Co on Cu(111)-supported pseudomorphic bilayer Ni (one adatom)
functional: PBEsol
remark: the added element's arrangement is assumed
adatom–Ni bond length (shortest) at the lowest-barrier diffusion transition state: 2.16 Å
Δz from the clean surface's topmost atom, at the saddle point of the hop with the lowest activation energy: 1.56 Å
net atomic charge from Bader analysis at the saddle of the easiest hop: 0.18 e
abs(μ_spin) on the adatom (Hirshfeld, easiest-hop saddle): 2.16 Bohr magnetons

single Ag adatom on 1.5% biaxially tensile-strained Ni(111)
functional: RPBE
shortest distance to an Ni atom at the most stable adsorption site: 2.63 Å
adatom z coordinate at its ground-state site, with the clean surface's topmost atom at z = 0: 2.16 Å
net atomic charge from Bader analysis at the most stable site: 0.04 e
adatom spin moment magnitude (Hirshfeld) at the preferred adsorption site: 0.00 Bohr magnetons
hcp-hollow energy minus fcc-hollow energy: 0.012 eV